We ran PET-MAD-S 1.6 (machine-learned potential) on the tungsten vanadium carbide WV4C5 (space group P3m1) and found that its elastic modulus C11 is 306.4 GPa, its elastic modulus C12 is 355.0 GPa, its elastic modulus C13 is 86.81 GPa, its elastic modulus C33 is 311.4 GPa and its elastic modulus C44 is 87.38 GPa.

When PbMn2SeTe2 (space group P3m1) is calculated with LDA (remark: not the ground state), the density of states within about 0.2 eV of the Fermi energy is 0.393 states/eV per atom, the spin polarization near the Fermi level is -66.12 % and the maximum local spin moment is 4.541 μB.

We ran MACE-MPA-0 (machine-learned potential) on the titanium cobalt boride Ti2Co6B (space group Fm-3m) and found that its v_L (polycrystal) is 6.111 km s⁻¹, its transverse elastic wave velocity in the polycrystal is 3.214 km s⁻¹ and its Debye temperature (elastic) is 480.4 K.

When the rubidium magnesium cadmium phosphide RbMg3CdP3 (space group Pmm2) (keeping the CsMg3CdP3 lattice) is calculated with PBEsol, the bulk modulus K is 27 GPa.

We ran PET-OMAD-S (machine-learned potential) on Nb2Al (space group I4/mmm) (on the lattice of Nb2In) and found that its bulk modulus K is 96 GPa.

We ran MACE-MPA-0 (machine-learned potential) on LuGaO3 (space group Pm-3m) and found that its v_L (polycrystal) is 5.979 km s⁻¹, its transverse elastic wave velocity in the polycrystal is 3.196 km s⁻¹ and its Debye temperature (elastic) is 478.4 K.

We ran SCAN on the barium lead chloride BaPbCl4 (space group P4/mmm) and found that its ΔE_f is -2.12 eV atom⁻¹.

We ran PBEsol on CsRbAgAs (space group P21/m) (on the lattice of CsRbAgSb) and found that its electron effective mass is 0.23 m0.

We ran PET-OMat-S (machine-learned potential) on the cobalt gold silicide Co2Au5Si (space group Pbam) and found that its V/N is 16.1 Å³/atom.

When La4Pd3Rh intermetallic (space group P-1) ((001) in-plane biaxial strain of +2%) is calculated with PBEsol, the V/N is 24.4 Å³/atom.

We ran SevenNet-l3i5 (machine-learned potential) on Ba2BiBr (space group R-3m) and found that its bulk modulus K is 20 GPa.

When FeNiPt2 intermetallic (space group P-1) is calculated with PBEsol, the mass density is 15.89 g/cm³, the average distance from each atom to its closest neighbor is 2.577 angstrom, the unit-cell parameter a is 4.613 angstrom, the lattice parameter b is 5.258 angstrom, the cell parameter along the c axis is 5.275 angstrom and the mean distance between the iron site and the 12 closest atoms is 2.644 angstrom. Experiment gives FeNiPt2 (ferronickelplatinum, P4/mmm) a density of 15.39 g/cm³ (calculated from X-ray cell).

We ran PBEsol on the titanium bismuth oxide TiBiO3 (space group R-3c) and found that its ΔE_f is -2.10 eV atom⁻¹.

When the palladium gold tin antimonide Pd3AuSn2Sb6 (space group R-3) is calculated with MACE-MPA-0 (machine-learned potential), the ΔE_f is -0.27 eV atom⁻¹.

We ran PET-MAD-S 1.6 (machine-learned potential) on face-centered cubic Pd ((111) in-plane biaxial strain of +0.75%) and found that its energy relative to the unstrained structure is 1.210 meV per atom and its average in-plane stress (tensile positive) is 1.718 GPa.

When MnCu3 intermetallic (space group Pm-3m) is calculated with PBEsol (remark: not the ground state), the lowest zone-center optical phonon frequency (negative if imaginary) is 164.5 cm⁻¹.